Simulation summary

* monoclinic PbZnCd2Se2Te2 (space group Cm, monoclinic): PET-OMAD-S (machine-learned potential) enthalpy of formation -0.40 eV/atom
* tetragonal TiAgZnCd (space group P4mm, tetragonal): HSE enthalpy of formation -0.07 eV/atom
* rhombohedral BiFeO3 (space group R-3c, rhombohedral): HSE (remark: doubtful: it includes the strain energy of another functional's geometry) enthalpy of formation -1.34 eV/atom
* tetragonal MgCrO2 (space group P4/mmm, tetragonal): BLYP (remark: not the ground state) enthalpy of formation -2.11 eV/atom